Simulation summary

| Crystal | Space group | System | Theory | Result |
|---|---|---|---|---|
| BaO8PdV2 | #147 | (11-20) plane strained biaxially by +2% | PBEsol+DMFT | largest lasting moment of a d shell in the paramagnet 0.022 μB; largest instantaneous moment of a d shell 1.108 μB |
| Co6Sc3TiZr2 | #65 | (001) plane strained biaxially by -1.2% | PBEsol+DMFT | largest lasting moment of a d shell in the paramagnet 0.385 μB; largest instantaneous moment of a d shell 1.607 μB; mass enhancement of the quasiparticles 1.634 |
| FeOPdTe | #129 | -0.5% uniaxial deformation along [110] | PBEsol+DMFT | largest lasting moment of a d shell in the paramagnet 3.105 μB; largest instantaneous moment of a d shell 3.249 μB |
| IrPdCuAl | F-43m | - | PBEsol+DMFT | largest lasting moment of a d shell in the paramagnet 0.000 μB; largest instantaneous moment of a d shell 0.702 μB; mass enhancement of the quasiparticles 1.007 |